Task: estimate the DFT-r2SCAN result for Cu4O (#15).
Answer: max. atomic moment 0.57 Bohr magnetons, saturation magnetic polarisation Js 0.00 T, Fermi-level spin polarization magnitude 0.00 % and FM stabilisation energy against the most favourable competing order -45 meV per magnetic atom

Task: estimate the r2SCAN+U+rVV10 result for Co3O5Te (#152) (remark: the magnetic order is undecided).
Answer: max. atomic moment 2.56 Bohr magnetons, saturation magnetic polarisation Js 0.11 T and FM stabilisation energy against the most favourable competing order -32 meV per magnetic atom

Task: estimate the DFT-r2SCAN result for AlLa2MnSi2 (#164).
Answer: max. atomic moment 3.76 Bohr magnetons, saturation magnetic polarisation Js 0.00 T, Fermi-level spin polarization magnitude 0.00 % and FM stabilisation energy against the most favourable competing order -65 meV per magnetic atom

Q: What does DFT-r2SCAN give for Fe2Rh3Sn3Ti2Zr (#156)?
A: The max. atomic moment is 2.43 Bohr magnetons and the FM stabilisation energy against the most favourable competing order is -121 meV per magnetic atom.

Task: estimate the DFT-PBEsol result for Ti2Fe3Al (R-3m).
Answer: max. atomic moment 1.47 Bohr magnetons, saturation magnetic polarisation Js 0.49 T, Fermi-level spin polarization magnitude 34 % and FM stabilisation energy against the most favourable competing order 8 meV per magnetic atom

Task: estimate the r2SCAN+U+rVV10 result for TiTaF7 (Imma).
Answer: max. atomic moment 1.17 Bohr magnetons, saturation magnetic polarisation Js 0.16 T, Fermi-level spin polarization magnitude 100 % and FM stabilisation energy against the most favourable competing order 10 meV per magnetic atom

Task: estimate the DFT-r2SCAN result for AgCa4O5 (#12) (remark: the magnetic order is undecided).
Answer: max. atomic moment 0.41 Bohr magnetons, saturation magnetic polarisation Js 0.09 T and FM stabilisation energy against the most favourable competing order -4 meV per magnetic atom

Task: estimate the r2SCAN+rVV10 result for FeS6Sc2Ta (#157).
Answer: max. atomic moment 3.03 Bohr magnetons, saturation magnetic polarisation Js 0.00 T, Fermi-level spin polarization magnitude 0.00 % and FM stabilisation energy against the most favourable competing order -17 meV per magnetic atom

Q: What does r2SCAN+U give for Cu2NiO5Zn (#166) (remark: the magnetic order is undecided)?
A: The max. atomic moment is 1.56 Bohr magnetons, the saturation magnetic polarisation Js is 0.26 T, the Fermi-level spin polarization magnitude is 100 % and the FM stabilisation energy against the most favourable competing order is -140 meV per magnetic atom.

Task: estimate the r2SCAN+U result for nickel ferrite (#46).
Answer: max. atomic moment 3.97 Bohr magnetons, saturation magnetic polarisation Js 0.00 T and FM stabilisation energy against the most favourable competing order -191 meV per magnetic atom
In the lab, NiFe2O4 (Fd-3m) shows an ordered moment of 4.73 μB (for Fe, octahedral site, neutron diffraction). In the lab, NiFe2O4 (trevorite, Fd-3m) shows a saturation magnetisation of 0.339 T.

Task: estimate the DFT-r2SCAN result for Mn3Nb2V (#166).
Answer: max. atomic moment 2.24 Bohr magnetons, saturation magnetic polarisation Js 0.55 T and Fermi-level spin polarization magnitude 42 %

Task: estimate the DFT-r2SCAN result for C2PtSr3 (#166).
Answer: max. atomic moment 0.27 Bohr magnetons and saturation magnetic polarisation Js 0.00 T

Q: What does DFT-r2SCAN give for FeNi3 (#194)?
A: The max. atomic moment is 3.19 Bohr magnetons, the saturation magnetic polarisation Js is 1.41 T, the Fermi-level spin polarization magnitude is 52 % and the FM stabilisation energy against the most favourable competing order is 72 meV per magnetic atom.
Experimentally, FeNi3 (Cu3Au (L1_2) type, ordered, Pm-3m) has a saturation magnetisation of 1.265 T (298 K). Experimentally, FeNi3 (Cu3Au type (L1_2), Pm-3m) has an ordered moment of 2.97 μB (for Fe, 298 K, neutron diffraction and magnetization).

Task: estimate the DFT-r2SCAN result for Ga3PtV4 (#115).
Answer: max. atomic moment 1.28 Bohr magnetons, saturation magnetic polarisation Js 0.00 T, Fermi-level spin polarization magnitude 0.00 % and FM stabilisation energy against the most favourable competing order -85 meV per magnetic atom

Task: estimate the r2SCAN+rVV10 result for As2MnTe4 (#166).
Answer: max. atomic moment 4.04 Bohr magnetons, saturation magnetic polarisation Js 0.00 T and FM stabilisation energy against the most favourable competing order -372 meV per magnetic atom

Q: What does DFT-r2SCAN give for K3LiMg2Mn2Zn7P8Te (Cm)?
A: The max. atomic moment is 4.02 Bohr magnetons, the saturation magnetic polarisation Js is 0.00 T and the FM stabilisation energy against the most favourable competing order is -97 meV per magnetic atom.